{"compound": "tetragonal CuTl2PS2", "space_group": "I-4m2", "method": "PBEsol", "second-order elastic constant C44 [GPa]": 30.15, "VRH Poisson's ratio": 0.339, "longitudinal wave speed cL in a polycrystal [km/s]": 3.699, "vt (polycrystal) [km/s]": 1.826, "θD from elastic constants [K]": 213.0}
{"compound": "hexagonal ZrAuAl", "space_group": "P63mc", "method": "PET-OMat-S (machine-learned potential)", "second-order elastic constant C44 [GPa]": 69.47, "VRH Poisson's ratio": 0.275, "longitudinal wave speed cL in a polycrystal [km/s]": 4.647, "vt (polycrystal) [km/s]": 2.590, "θD from elastic constants [K]": 322.1}